Simulation summary

Within r2SCAN, cubic Y4ZnAl12 (space group Im-3m) is found to have an unscreened intraband plasma energy of 4.14 eV, a lowest bulk plasmon energy of 14.60 eV, a Q_LSP (−ε′/ε″) at 633 nm of 0.13, an opaque-surface solar absorptance α_sol of 33 %, a luminous transmittance of a 10 nm thick film of 12 % and a mean interband ε″ (800–2500 nm) of 46.